First-principles data

| formula | symmetry | system | theory | remark | result |
|---|---|---|---|---|---|
| wurtzite AlN co-doped with Ca (4.17% of cation sites) and Sn (4.17% of cation sites) | - | stress-free, Al44Ca2Sn2N48 SQS supercell, one configuration | r2SCAN+rVV10 | - | mean Born effective charge of nitrogen at right angles to the c axis -2.55 e; average Born effective charge of N along the c axis -2.71 e |
| homonuclear pair of neutral phosphorus atoms in isolation | - | pair energy minus the sum of the isolated-atom energies, lowest state found | scalar-relativistic MP2 | not checked against measurements | interaction energy ΔE_int at 0.9 Å 91.74 eV; interaction energy ΔE_int at 1 Å 61.61 eV; interaction energy ΔE_int at 1.1 Å 39.78 eV; interaction energy ΔE_int at 1.2 Å 23.82 eV; interaction energy ΔE_int at 1.3 Å 12.67 eV; interaction energy ΔE_int at 1.4 Å 5.238 eV |
| intermetallic Ni2AuSn4 | R-3m, #166 | - | r2SCAN | - | lattice parameter a (hexagonal setting) 4.238 Å; c-axis length of the hexagonal unit cell 26.601 Å |
| aqueous conversion of [Cu(CN)(H2O)3] (roughly tetrahedral, singlet, ligand bound by 1 C) to [Cu(CN)(H2O)] (linear, singlet, ligand bound by 1 C) | - | balanced by liquid water; ligand, in any protonation state: cyanide | PBE0-D3(BJ)/SMD//B3LYP-D4 with no outer waters | not checked against measurements | ΔG° at 25 °C -11.8 kJ/mol |